r2SCAN with half a core hole predicts that an O atom (neighbours Ga at 1.81 Å (which has 4 O), Zn at 1.92 Å (4 O), In at 2.07 Å (5 O)) in a-InGaZnO (In:Ga:Zn = 3:2:1) (pristine, quenched model 2, 1 eV broadening, energies calibrated against the measured ZnO peak) (remark: such values missed their lab check; a learned potential made the glass) has an O K-edge absorption threshold (taken at a cross-section of 0.25 Mb) of 532.10 eV, an O K-edge XAS centroid (528–548 eV) of 539.26 eV, an O K-edge NEXAFS peak position (1st of 3) of 534.9 eV, an O K-edge XAS peak position (peak 2 of 3) of 538.1 eV and an O K-edge XAS peak energy E_peak (3rd of 3) of 546.1 eV.